- gas-phase dissociative ionization e⁻ + RhMeCl2 → RhCl2 + CH3⁺ + 2 e⁻: PBE0-D3(BJ)//ωB97X-D3(BJ) (remark: not checked against measurements; a ground state's spin is unsure) 0 K thermochemical threshold energy 11.93 eV
- gas-phase dissociative electron attachment e⁻ + SiHMe(OEt) → SiH(OEt)⁻ + CH3: r2SCAN-D4//ωB97X-D3(BJ) (remark: not checked against measurements) 0 K thermochemical threshold energy 1.78 eV
- gas-phase ion-pair formation e⁻ + SnMe3I → SnMe3⁺ + I⁻ + e⁻: CCSD(T)//ωB97X-D3(BJ) (remark: not checked against measurements) 0 K thermochemical threshold energy 6.46 eV
- gas-phase ion-pair formation e⁻ + CuCl(CNMe) → CuCl⁻ + CNMe⁺ + e⁻, CNMe: methyl isocyanide: PBE0-D3(BJ)//ωB97X-D3(BJ) (remark: not checked against measurements) 0 K thermochemical threshold energy 12.10 eV
- the gas-phase dissociative ionization e⁻ + HCO → CH⁺ + O + 2 e⁻: ωB97M-V//ωB97X-D3(BJ) (remark: not checked against measurements) 0 K thermochemical threshold energy 18.95 eV
- gas-phase negative ion formation via e⁻ + POCl₂ → PCl₂ + O⁻: PBE0-D3(BJ)//ωB97X-D3(BJ) (remark: not checked against measurements) 0 K thermochemical threshold energy 3.40 eV
- gas-phase ion-pair formation e⁻ + SnCl3(NHMe) → SnCl3⁻ + NHMe⁺ (rearranged) + e⁻: r2SCAN-D4//ωB97X-D3(BJ) (remark: not checked against measurements) 0 K thermochemical threshold energy 4.66 eV
- gas-phase DEA reaction SiF₂ + e⁻ → SiF⁻ + F: CCSD(T)//ωB97X-D3(BJ) (remark: not checked against measurements) 0 K thermochemical threshold energy 5.79 eV
- the gas-phase ion-pair formation e⁻ + GeMeF2 → GeMeF⁺ + F⁻ + e⁻: PBE0-D3(BJ)//ωB97X-D3(BJ) (remark: not checked against measurements) 0 K thermochemical threshold energy 9.56 eV
- ionizing collision of an electron with a free LiBr molecule yielding Li + Br⁺ + 2e: ωB97M-V//ωB97X-D3(BJ) (remark: not checked against measurements) 0 K thermochemical threshold energy 15.89 eV
- gas-phase dissociative electron attachment e⁻ + AlHMe → AlH + CH3⁻: CCSD(T)//ωB97X-D3(BJ) (remark: not checked against measurements) 0 K thermochemical threshold energy 1.86 eV
- gas-phase dissociative ionization e⁻ + Nb(NtBu)(OH) → Nb(NtBu)⁺ + OH + 2 e⁻: PBE0-D3(BJ)//ωB97X-D3(BJ) (remark: not checked against measurements; a ground state's spin is unsure) 0 K thermochemical threshold energy 11.12 eV
- gas-phase negative ion formation via e⁻ + MgF₂ → MgF + F⁻: CCSD(T)//ωB97X-D3(BJ) (remark: not checked against measurements) 0 K thermochemical threshold energy 2.70 eV
- gas-phase DEA reaction GeH₂(OH) + e⁻ → GeH(OH)⁻ + H: ωB97M-V//ωB97X-D3(BJ) (remark: not checked against measurements) 0 K thermochemical threshold energy 1.21 eV
- appearance of I⁺ from gaseous CF₂I under electron impact (co-products: CF₂ + 2 e⁻): r2SCAN-D4//ωB97X-D3(BJ) (remark: not checked against measurements) 0 K thermochemical threshold energy 11.56 eV
- reaction Ru(C₂H₄)(CO)(g) + e⁻ → Ru(CO)⁻(g) + C₂H₄⁺(g) + e⁻: CCSD(T)//ωB97X-D3(BJ) (remark: not checked against measurements; some of this molecule's thresholds have a large triples correction; a ground state's spin is unsure; spin-contaminated) 0 K thermochemical threshold energy 10.77 eV
- gas-phase negative ion formation via e⁻ + NbF₂Cl → NbF₂ + Cl⁻: PBE0-D3(BJ)//ωB97X-D3(BJ) (remark: not checked against measurements) 0 K thermochemical threshold energy 0.85 eV
- the gas-phase dissociative electron attachment e⁻ + BCpCl2 → BCpCl + Cl⁻: r2SCAN-D4//ωB97X-D3(BJ) (remark: not checked against measurements) 0 K thermochemical threshold energy 1.23 eV
- the gas-phase ion-pair formation e⁻ + BF3(SMe2) → BF3⁻ + Me2S⁺ + e⁻: ωB97M-V//ωB97X-D3(BJ) (remark: not checked against measurements) 0 K thermochemical threshold energy 9.57 eV
- gas-phase dissociative electron attachment e⁻ + SiEt2 → SiEt⁻ + C2H5: ωB97M-V//ωB97X-D3(BJ) (remark: not checked against measurements) 0 K thermochemical threshold energy 2.27 eV
- appearance of H⁺ from gaseous WHCl₂ under electron impact (co-products: WCl₂ + 2 e⁻): B2GP-PLYP-D3(BJ)//ωB97X-D3(BJ) (remark: not checked against measurements; a ground state's spin is unsure) 0 K thermochemical threshold energy 16.52 eV
- the gas-phase dissociative electron attachment e⁻ + TiO(OH)2 → TiO(OH) + OH⁻: r2SCAN-D4//ωB97X-D3(BJ) (remark: not checked against measurements) 0 K thermochemical threshold energy 3.71 eV
- the gas-phase dissociative electron attachment e⁻ + SiMeBr2 → SiMeBr + Br⁻: CCSD(T)//ωB97X-D3(BJ) (remark: not checked against measurements) 0 K thermochemical threshold energy -0.68 eV
- gas-phase dissociative electron attachment e⁻ + Ge(dmamp) → Ge + dmamp⁻, dmamp: 1-dimethylamino-2-methyl-2-propoxo: r2SCAN-D4//ωB97X-D3(BJ) (remark: not checked against measurements; an atom's spin-orbit lowering may be too small) 0 K thermochemical threshold energy 2.39 eV